Crystal; Symmetry; System; Functional; Remark; Result
Zn2GeTe4; I-42m; (101) surface; r2SCAN+rVV10; -; "semilocal electron affinity χ = E_vac − EC 4.61 eV; E_vac − E_VBM (semilocal DFT) 5.26 eV"
BaTiN2; P21/c; -; r2SCAN meta-GGA; -; mean atomic volume 18.0 Å³/atom
Gd(SH)S; P21/c; -; HSE06 hybrid DFT; -; theoretical band gap Eg 3.23 eV
ZnGa2SiAs4; I-42m; (102) surface plane; RPBE; relaxed again to a volume 8% larger than its try's; adsorption energy of atomic hydrogen at the GGA-RPBE level -0.11 eV